With SevenNet-0 (machine-learned potential), we obtain for Rb2SrF2I2 (I4/mmm) a c44 of 6.22 GPa, a VRH Poisson's ratio of 0.262, a longitudinal wave velocity of the polycrystalline aggregate of 2.953 km s⁻¹, a polycrystalline shear wave velocity of 1.678 km s⁻¹ and a Debye temperature ΘD from the average sound velocity of 171.5 K. Calculations on Cu2 Fe3 Ir3 (Cmmm, orthorhombic) with PET-OMat-S (machine-learned potential) yield a Voigt–Reuss–Hill shear modulus of 87.57 GPa, a modulus of elasticity (Hill average) of 227.3 GPa, a VRH Poisson's ratio of 0.298, a longitudinal wave velocity of the polycrystalline aggregate of 4.665 km s⁻¹, a polycrystalline shear wave velocity of 2.502 km s⁻¹ and a Debye temperature ΘD from the average sound velocity of 354.4 K.